{"compound": "monoclinic HfO2(010) between Pt(111) electrodes", "system": "interstitial O (1.9 Å into the monoclinic HfO2(010) from the electrode's outer plane; nearest its centre are O at 0.0 Å, Pt at 2.0 Å and Hf at 2.1 Å) in a stack", "method": "PBEsol on r²SCAN geometries", "remark": "atoms' shifts narrowly missed their lab check; one small model of the interface", "defect-induced initial-state O 1s binding-energy shift for one atom 2.8 Å from the defect center (lower-valued of 2 site types at that distance) [eV]": -0.21, "initial-state O 1s core-level shift (CLS) in binding energy due to the defect for a single atom at 2.8 Å from its centre (higher in value of 2 inequivalent sites there) [eV]": -0.13, "defect-induced Pt 4f BE shift in the initial-state approximation (one atom, 3.2 Å from the defect center) [eV]": -0.14, "defect-induced Hf 4f BE shift in the initial-state approximation (one atom, 3.3 Å from the defect center) [eV]": -0.02, "defect-induced Pt 4f BE shift in the initial-state approximation (one atom, 3.3 Å from the defect center) [eV]": -0.07, "defect-induced O 1s BE shift in the initial-state approximation (one atom, 3.3 Å from the defect center) [eV]": -0.13}